Simulation summary

* Cl6 Cr1 In2 Zn1 (Cm, No. 8): r2SCAN+U+rVV10 volume per atom 26.2 Å³ per atom
* Ag2 Ga5 (C2/m, No. 12): r2SCAN ρλ figure of merit along the worst transport axis 10.2 ×10⁻¹⁶ Ω m²
* As2 Fe1 Pd3 (C2/m, No. 12): r2SCAN mean atoms-in-molecules (AIM) charge on Fe 0.45 e, mean atoms-in-molecules (AIM) charge on Pd -0.06 e, mean atoms-in-molecules (AIM) charge on As -0.13 e
* Ge1 Sc6 Se3 Si2 (C2/m, No. 12): r2SCAN (remark: metallic, and in good metals electrons carry most of the heat) bulk/shear modulus ratio 1.62, longitudinal sound velocity 5.86 km/s, S-wave velocity VS 3.41 km/s, average elastic wave velocity vm 3.78 km/s, θD 410 K, minimum phonon thermal conductivity 0.94 W/(m K)